Calculated properties

* lithium gold fluoride LiAuF6 in R-3, -1.6% biaxial strain in the (0001) plane: SevenNet-0 (machine-learned potential) energy relative to the unstrained cell 0.607 meV/atom, mean in-plane stress, positive in tension -0.482 GPa
* Na4O5Te in P-1, +3.6% biaxial strain in the (001) plane, other dimensions held: PBEsol energy relative to the unstrained cell 11.88 meV/atom, mean in-plane stress, positive in tension 4.140 GPa
* rubidium osmium oxide RbOs2O6 in Fd-3m, -0.75% biaxial strain in the (001) plane: MACE-MPA-0 (machine-learned potential) energy relative to the unstrained cell 0.956 meV/atom, mean in-plane stress, positive in tension -1.385 GPa
* ordered ZnGe0.5Si0.5N2 in P21, -1% uniaxial strain along [100]: MACE-MPA-0 (machine-learned potential) energy relative to the unstrained cell 0.907 meV/atom, uniaxial stress, positive in tension -2.584 GPa